When GaLuO3 [R3] is calculated with MACE-MPA-0 (machine-learned potential), the lowest optical phonon at the zone centre (negative if imaginary) is 97.17 cm⁻¹.